Calculations on VSeS in Pm, No. 6 (fixed TaSeS cell) with vdW-DF yield a net magnetic moment μ of 0.3 Bohr magnetons per atom.
Calculations on YNi3B2 in P6/mmm (on the lattice of YRh3B2) with r2SCAN yield a net magnetic moment μ of 0.0 Bohr magnetons per atom.
Calculations on Ta2MoPd9 in P4/mmm with r2SCAN yield a net magnetic moment μ of 0.3 Bohr magnetons per atom.
Calculations on FeRu7 in Fm-3m with PBEsol yield a net magnetic moment μ of 0.2 Bohr magnetons per atom.
Calculations on Cr3Au in Pm-3n, No. 223 (fixed V3Au cell) with r²SCAN+rVV10 yield a net magnetic moment μ of 0.8 Bohr magnetons per atom.
Calculations on ReNiSn in F-43m with PBEsol yield a net magnetic moment μ of 0.8 Bohr magnetons per atom.
With r2SCAN, we obtain for Y2FeC in Immm (spins alternating (110) planes) a net magnetic moment μ of 0.0 Bohr magnetons per atom.
Calculations on ThCr2Si2-type NpCo2Si2 with LDA (remark: not the ground state) yield a net magnetic moment μ of 0.7 Bohr magnetons per atom.